Simulation summary

| compound | space group | system | theory | remark | result |
|---|---|---|---|---|---|
| cubic Sc₂O₃ | - | nearest-neighbor Mg_Sc–Va_O pair, charge -1, on the Sc site with 6 O at 2.12 Å, atom: Sc with 5 O at 2.07 to 2.17 Å, 2.1 Å from the defect | HSE06 ΔSCF on r2SCAN geometries | such values missed their lab check, which had only other elements | Sc 2p XPS chemical shift vs. the equivalent site in the defect-free crystal -1.98 eV; Sc 2p binding energy minus its site-averaged value in the defect-free lattice -2.01 eV |
| MgO | Fm-3m | N on O's site next to Sc on Mg's site, charge 0, atom: Sc with 1 N at 2.00 Å and 5 O at 2.14 to 2.22 Å, part of the defect | PBEsol ΔSCF on r2SCAN geometries | such values missed their lab check, which had only other elements | Sc 2p XPS chemical shift vs. Sc on the Mg site (q = +1) -1.44 eV |
| GaN | - | nearest-neighbor Sc_Ga–Sc_Ga pair, charge 0, atom: Sc with 4 N at 2.05 to 2.07 Å, part of the defect | HSE06 ΔSCF on r2SCAN geometries | such values missed their lab check, which had only other elements | Sc 2p XPS chemical shift vs. Sc on the Ga site (q = 0) -0.04 eV |
| 4H-SiC | P63mc | Cl on C's site next to Sc on Si's site, 4H polytype, charge -2, on the C site with 4 Si at 1.88 to 1.90 Å and the Si site with 4 C at 1.88 to 1.89 Å, atom: Sc with 3 C at 2.07 to 2.14 Å and 1 Cl at 2.31 Å, part of the defect | r2SCAN ΔSCF | such values missed their lab check, which had only other elements; less sure, as charge may have moved towards the hole | Sc 2p XPS chemical shift vs. Sc on the Si site (q = -1) 0.06 eV; Sc 2p XPS shift due to final-state effects (referenced to scandium substituting for silicon in the -1 charge state) -0.39 eV |